Calculated properties

With DFT-r2SCAN, we obtain for cubic Ge<sub>2</sub>In<sub>6</sub>O<sub>9</sub>Pt [Fm-3m] a ρ<sub>calc</sub> of 7.56 g/cm3, an E<sub>compound</sub> − E<sub>competing</sub> phases of -27 meV per atom and an atomization energy per atom of 4.59 eV/atom. Calculations on the tetragonal Al<sub>2</sub>Au<sub>2</sub>Na(201) surface [P4/nmm] with DFT-r2SCAN yield a surface formation energy of 0.79 J/m2. With r²SCAN+rVV10, we obtain for CuMgO2 [No. 12] a shear modulus of elasticity of 83 GPa and a modulus of elasticity in tension of 212 GPa. With DFT-r2SCAN, we obtain for rhombohedral Cu<sub>4</sub>Te<sub>4</sub>Ti [R3m] a net magnetization of 0.00 μB/atom. With DFT-r2SCAN, we obtain for hexagonal Cu<sub>2</sub>GdZn [P6<sub>3</sub>/mmc] a compression modulus of 84 GPa. Calculations on rhombohedral CdMgSeTe [R3m] with the study of doping limits (r²SCAN+rVV10, against HSE06's band edges) yield an n-type Fermi-level pinning position below the conduction band edge of -0.13 eV and a VBM-referenced Fermi energy at the hole-doping limit of -0.40 eV. Calculations on the rhombohedral AgY<sub>2</sub>Zn<sub>16</sub>(0001) surface [R3m] with DFT-r2SCAN (remark: on the YZn3 side of (0001), C next to Y, H to Y and Zn) yield a r2SCAN E<sub>act</sub> for CH<sub>4</sub>_ads dissociation of 1.35 eV, a r²SCAN barrier height E<sub>b</sub> for dissociative chemisorption of gaseous CH<sub>4</sub> of 1.144 eV and an E<sub>TS</sub>(CH<sub>4</sub> dissociation, r²SCAN) of 1.14 eV. Calculations on hexagonal As<sub>4</sub>Rh<sub>6</sub>Y [P-6m2] with DFT-r2SCAN yield a cell volume per atom of 15.5 Å³/atom.